Calculated properties

* otherwise H-covered 4H-SiC(0001) with bilayer steps, reaction CH3* + H* → CH4(g) (recombinative desorption) at two neighbouring atoms of a step's edge (C-CH3 and C-H), 2.62 nm² cell: rev-vdW-DF2//r2SCAN+rVV10 (remark: not checked against measurements) reaction energy (to the separated products) 3.10 eV
* SiCl3OH adsorbed on Ru/Si-terminated CsCl-type RuSi(110): rev-vdW-DF2 (remark: this method missed its lab check) adsorption energy (negative if bound) -0.57 eV, formation energy (against H2O(g), SiH4(g), HCl(g) and H2(g)) -3.85 eV
* Mo(cyclo[C(CH2)CHCHCHCHCH])(PhMe) adsorbed on Mo(110): rev-vdW-DF2 (remark: this method missed its lab check) formation energy (against Mo(s), CH4(g) and H2(g)) 10.20 eV
* the gas-phase dissociation Al(SiMe3)Cl⁺ (rearranged) → AlCl + SiMe3⁺: ωB97M-V//ωB97X-D3(BJ) (remark: not checked against measurements; unsure, as CCSD(T) disagrees) dissociation energy at 0 K 1.36 eV
* gas-phase reaction SeH(NEt2) → Se + HNEt2: ωB97M(2)//PBE0-D3(BJ) (remark: not checked against measurements; the products need a change of spin) activation enthalpy at 298 K (one step) 136.3 kJ/mol
* amorphous In-Ga-Zn oxide (In:Ga:Zn = 1:1:4), O atom (neighbours Zn at 1.90 Å (which has 3 O), Ga at 1.93 Å (5 O), In at 2.16 Å (4 O); 2.15 Å from the defect) at an O vacancy (charge +2; the missing O was bonded to 1 In and 3 Zn; nearest metals In at 1.6 Å, Zn at 2.5 Å, Zn at 2.5 Å, Zn at 2.7 Å and Ga at 3.0 Å), 1 eV broadening, energy scale calibrated to ZnO's measured peak: r2SCAN with half a core hole (remark: not checked against measurements; a learned potential made the glass) peak cross-section of the O K-edge absorption (1st of 5 peaks) 1.07 Mb, peak cross-section of the O K-edge absorption (2nd of 5 peaks) 0.82 Mb, peak cross-section of the O K-edge absorption (3rd of 5 peaks) 0.86 Mb, peak cross-section of the O K-edge absorption (4th of 5 peaks) 0.63 Mb, peak cross-section of the O K-edge absorption (5th of 5 peaks) 0.66 Mb
* amorphous oxide with a metal composition of In:Ga:Zn = 1:1:2, Ga atom (bonded to 4 O; 3.60 Å from the defect) at an O vacancy holding one H (charge +1; as H on metal; the missing O was bonded to 1 In and 3 Zn; nearest metals Zn at 1.8 Å, In at 2.1 Å, Zn at 2.3 Å, Zn at 2.5 Å and Zn at 3.6 Å): LAK on r2SCAN geometries (remark: such values missed their lab check; a learned potential made the glass; the sign means little, as η is near 1) quadrupole coupling C_Q of ⁷¹Ga 17.4 MHz
* 180° polarization domain wall on (10-10) in wurtzite-structure Ga0.870B0.130N, zigzag IDB*, single disorder realization, 216 sites: r2SCAN+rVV10 lattice constant a (of a single domain) 3.101 Å, lattice constant c (of a single domain) 5.046 Å
* a free-standing (100) film of 6 cation layers cut from polar orthorhombic (Pca21) HfO2, polar axis c, 1×2 cell, bare, doped with 2 Al for Hf and 1 O vacancy per 51 Å² cell, dopants in the outermost cation layer: LDA on r2SCAN+rVV10 geometries (remark: not checked against measurements; the doped film is only metastable) solution energy (taking up corundum and giving off monoclinic HfO2) -0.020 eV per Al, change on doping in the vacuum-level step (face near the dopants minus far face) 0.40 eV
* dissociative electron capture by gaseous Pd(CO)4 to form the Pd(CO)3⁻ anion and neutral CO: PBE0-D3(BJ)//ωB97X-D3(BJ) (remark: not checked against measurements) thermochemical threshold energy at 0 K -0.49 eV
* bare bixbyite In2O3(111), reaction In* + 3 iPrOH(g) → In vacancy holding 3 H + In(OiPr)3(g) at a top In atom (originally bonded to 5 O), 1.78 nm² cell: r2SCAN+rVV10 (remark: this method missed its lab check on which materials etch) overall reaction energy per atom removed 1.34 eV
* a-Si3N4 with 4.3 NH2/nm² and 4.3 NH/nm², reaction [C11H19O2]* + MoCl5 → Cl* + [C11H19O2]MoCl4 at a full inhibitor layer of 2,2,6,6-tetramethyl-3,5-heptanedione (enol) (bound by Hthd + NH2* → C11H19O2* + NH3; 1.7 per nm²), less one molecule per cell,, A = 1.16 nm² per cell: r2SCAN+rVV10 (remark: not checked against measurements; a higher saddle may lie on the way; from a constrained structure, not a true saddle; its edge-sharing tetrahedra may be unusually reactive; one patch of a glass that a learned potential made; the reference layer relaxed to a lower form; the slab has a lower form) transition-state energy (relative to the separated reactants) 2.50 eV
* an extra Co atom in hydrogenated amorphous silicon carbonitride (SiCN:H) with 39% H, charge +1, Fermi level at mid-gap, mean over cells' lowest sites: DD-PBE0 on r2SCAN geometries (remark: not checked against measurements; the glass is a bond-switching model; the glass settled further in some cells) solution energy (against a free Co atom) -1.63 eV
* Si–O bond cleavage at SiF2-O in the SiF2O(SiH2O)2 ring (a cluster model of strained SiO2) by H3PO4 in aqueous solution, with 3 extra explicit water molecules and 1 M etchant, via an associative route: ωB97M-V/SMD//B3LYP-D4 (remark: this method missed its lab check) electronic energy of the reactant complex relative to the separated reactants -36.4 kJ/mol, electronic energy of the first transition state relative to the separated reactants (Si-O forms) -34.2 kJ/mol, electronic energy of the first intermediate relative to the separated reactants (adduct) -32.8 kJ/mol, electronic energy of the second transition state relative to the separated reactants (H transfer) -16.5 kJ/mol, electronic energy of the second intermediate relative to the separated reactants (adduct) -19.9 kJ/mol, electronic energy of the third transition state relative to the separated reactants (Si-O breaks) -18.1 kJ/mol
* a-SiO2 (4.1 OH/nm²), Cl atom (in Cl5Si2; bonded to Si; one of 5 alike) of the adsorbed product of the step O-H* + Si2Cl6 → O-Si(SiCl3)Cl2* + HCl (SiCl3 = trichlorosilyl), areal coverage of 0.69 per square nanometer: r2SCAN ΔSCF on r2SCAN+rVV10 geometries (remark: not checked against measurements; one small patch, and a learned potential made the glass; the surface is metastable, as it has a lower form; the product may have lower forms) core-level Cl 2p3/2 binding-energy shift (relative to Cl bonded to Si in gaseous Si2Cl6) -0.61 eV, initial-state part of the Cl 2p3/2 shift (relative to Cl bonded to Si in gaseous Si2Cl6) 0.01 eV, final-state (screening) part of the Cl 2p3/2 shift (relative to Cl bonded to Si in gaseous Si2Cl6) -0.62 eV
* clean GaP(001)-2×4 with mixed dimers, reaction SiH4(g) → SiH3* + H* (dissociative adsorption; SiH3 goes to the P atom and H to the Ga atom) at the two atoms of one dimer (bare Ga and bare P), 2.36 nm² cell: RPBE//r2SCAN+rVV10 (remark: not checked against measurements) adsorption energy before reaction (negative if bound) 0.05 eV, reaction energy (from the separated reactants to the product) -0.42 eV
* gas-phase ion-pair formation e⁻ + InMe(NCO) → In(NCO)⁻ + CH3⁺ + e⁻: B2GP-PLYP-D3(BJ)//ωB97X-D3(BJ) (remark: not checked against measurements) thermochemical threshold energy at 0 K 9.73 eV
* gas-phase dissociation Ga(CH2SiMe3)Cl2⁻ → GaCl2 + CH2SiMe3⁻: ωB97M-V//ωB97X-D3(BJ) (remark: not checked against measurements) dissociation energy at 0 K 3.67 eV
* amorphous oxide with a metal composition of In:Ga:Zn = 2:1:1, 13 O atoms (those within 4 Å of the defect) at an O vacancy (charge +2; the missing O was bonded to 3 In and 1 Zn; nearest metals In at 2.2 Å, In at 2.2 Å, In at 2.4 Å, Zn at 2.9 Å and In at 3.6 Å): r²SCAN (remark: not checked against measurements; a learned potential made the glass; includes a lasting rearrangement of the glass; without the cell's charged background, about 0.2 eV higher per unit of positive charge) mean initial-state O 1s binding-energy shift (relative to the same atoms without the defect) 0.24 eV
* an isolated pair of neutral In and Te atoms, lowest electronic state found, spin-unrestricted: scalar-relativistic r2SCAN net number of unpaired spins (2.4 Å apart) 1
* the reaction CO* → C* + O* on Ru(0001) precovered with 9.8 CO per nm², 1.02 nm² cell: harmonic transition-state theory on r2SCAN+rVV10//rev-vdW-DF2 (remark: the same calculation in rev-vdW-DF2 missed its lab check on clean surfaces' barriers) log10 of the forward rate constant in s⁻¹ (200 °C) -13.6, log10 of the forward rate constant in s⁻¹ (300 °C) -9.1, log10 of the forward rate constant in s⁻¹ (400 °C) -5.9, log10 of the backward rate constant in s⁻¹ (300 °C, per site at unit coverages) -5.0, log10 of the reaction probability per collision from the gas (300 °C, if the layer doesn't block it) -9.4
* film of HfO2 on SiO2-covered Si(110), Si atom (bonded to 3 O at 1.62 to 1.64 Å and 1 Si at 2.31 Å; 1.3 Å from the defect's centre; 2.1 Å into the amorphous SiO2 from the Si/SiO2 interface at the channel's upper face) at an O vacancy (charge 0; 2.5 Å into the amorphous SiO2 from the Si/SiO2 interface at the channel's upper face) in a stack: HSE06 ΔSCF (remark: atoms' shifts narrowly missed their lab check; one small model of the interface; the frozen core made Si's shifts 12% too large in test molecules; includes this model's interface dipole) core-level Si 2p binding-energy shift (relative to the mean line inside the Si without the defect) 2.72 eV
* gas-phase dissociation B(allyl)Me2 → B(allyl)Me + CH3: CCSD(T)//ωB97X-D3(BJ) (remark: not checked against measurements) bond dissociation energy at 0 K 3.71 eV
* H-passivated GaN(0001) (2×2) surface with N adatoms, reaction B(C2H5)3(g) + H* → B(C2H5)2* + C2H6(g) (exchange with a surface group; the molecule's C atom bonds to the surface group's H atom, and the rest of the molecule stays on the surface) at a surface N adatom, A = 1.05 nm² per surface cell: ωB97M-V//r2SCAN+rVV10 (remark: not checked against measurements) adsorption energy before reaction (negative if bound) -1.52 eV, reaction energy (from the separated reactants to the separated products) -1.46 eV, reaction energy (from the separated reactants to the adsorbed products, before desorption) -1.87 eV, desorption energy of the gaseous product 0.41 eV